Calculated properties

conversion of surface-bound cyclo[C(CHCH)CHCHCHCH] to cyclo[C(CCH)CHCHCHCH] by O adatoms, with OH* as co-product, on Mo(110); rev-vdW-DF2; transition-state C–H bond length for the bond being broken 1.53 Å; length of the forming H-O bond in the transition state 1.24 Å; TS imaginary mode frequency with a frozen slab (absolute value) 1506 cm^-1; net atomic Bader charges summed over the adsorbate in the transition state -2.59 e; ΔZPE‡ (forward) -0.13 eV
elementary step CH₃CC* + * → CH₂CC* + H* on Ru(0001); rev-vdW-DF2; transition-state C–H bond length for the bond being broken 1.59 Å; TS imaginary mode frequency with a frozen slab (absolute value) 912 cm^-1; net atomic Bader charges summed over the adsorbate in the transition state -0.73 e; ΔZPE‡ (forward) -0.16 eV
elementary step CH₃C(C)OH* + * → CH₂C(C)OH* + H* on Rh(211); rev-vdW-DF2; transition-state C–H bond length for the bond being broken 1.45 Å; TS imaginary mode frequency with a frozen slab (absolute value) 795 cm^-1; net atomic Bader charges summed over the adsorbate in the transition state -0.32 e; ΔZPE‡ (forward) -0.12 eV
reaction Mo(N(CH3)2)2* → Mo(CH3NCH2)(N(CH3)2)* + H* on Si-terminated hexagonal MoSi2(10-11); rev-vdW-DF2 (remark: the barrier may be too low, as DFT didn't follow the whole path); transition-state C–H bond length for the bond being broken 1.57 Å; TS imaginary mode frequency with a frozen slab (absolute value) 872 cm^-1; net atomic Bader charges summed over the adsorbate in the transition state -0.17 e; ΔZPE‡ (forward) -0.14 eV
the reaction CH3CH(CH3)OH* → CH3CH(CH2)OH* + H* on W(110); rev-vdW-DF2; transition-state C–H bond length for the bond being broken 1.46 Å; TS imaginary mode frequency with a frozen slab (absolute value) 1086 cm^-1; net atomic Bader charges summed over the adsorbate in the transition state -0.34 e; ΔZPE‡ (forward) -0.15 eV
the reaction CH2C* + O* → CHC* + OH* on Ir(111); rev-vdW-DF2; transition-state C–H bond length for the bond being broken 1.45 Å; length of the forming H-O bond in the transition state 1.18 Å; TS imaginary mode frequency with a frozen slab (absolute value) 1315 cm^-1; net atomic Bader charges summed over the adsorbate in the transition state -0.93 e; ΔZPE‡ (forward) -0.17 eV
the reaction CH3C(C)NH2* → CH2C(C)NH2* + H* on Co(0001); rev-vdW-DF2 (remark: the program warned about an electronic state); transition-state C–H bond length for the bond being broken 1.46 Å; TS imaginary mode frequency with a frozen slab (absolute value) 750 cm^-1; net atomic Bader charges summed over the adsorbate in the transition state -0.61 e; ΔZPE‡ (forward) -0.16 eV
dissociation of adsorbed cyclo[CH₂CH₂CH₂CHCH] into cyclo[CH₂CH₂CHCHCH]* and H* on Al/Ni-terminated NiAl(110); rev-vdW-DF2; transition-state C–H bond length for the bond being broken 1.68 Å; TS imaginary mode frequency with a frozen slab (absolute value) 665 cm^-1; net atomic Bader charges summed over the adsorbate in the transition state -0.42 e; ΔZPE‡ (forward) -0.20 eV
elementary step cyclo[CH₂CH₂CH₂CH₂CH₂CH₂CH₂CH]* → cyclo[CH₂CH₂CH₂CH₂CH₂CH₂CHCH]* + H* on the Cu(111) surface; rev-vdW-DF2; transition-state C–H bond length for the bond being broken 1.44 Å; TS imaginary mode frequency with a frozen slab (absolute value) 910 cm^-1; net atomic Bader charges summed over the adsorbate in the transition state -0.14 e; ΔZPE‡ (forward) -0.14 eV
loss of one H atom from adsorbed CH₃NCH₂ to the Al/Co-terminated CoAl(110) surface, leaving CH₃NCH* and H*; rev-vdW-DF2; transition-state C–H bond length for the bond being broken 1.51 Å; TS imaginary mode frequency with a frozen slab (absolute value) 636 cm^-1; net atomic Bader charges summed over the adsorbate in the transition state -0.99 e
the reaction (EtCp)* → cyclo[C(CHCH3)CHCHCHCH]* + H* on Si-terminated NiSi2(111); rev-vdW-DF2; transition-state C–H bond length for the bond being broken 1.56 Å; TS imaginary mode frequency with a frozen slab (absolute value) 638 cm^-1; net atomic Bader charges summed over the adsorbate in the transition state -1.07 e; ΔZPE‡ (forward) -0.17 eV